DFT results

* hexagonal dihafnium sulfide (Hf$_2$S) (P6$_3$/mmc), ε$_{biax}$ = -1.6% in the (0001) plane: GGA-PBEsol DOS within ~0.2 eV of E$_F$ 0.448 states/eV per atom, E$_{strain}$ 7.643 meV per atom, ⟨σ$_∥$⟩ (tension positive) -3.943 GPa
* Co2Pt2GeSi3 (Pm): GGA-PBE DOS within ~0.2 eV of E$_F$ 0.234 states/eV per atom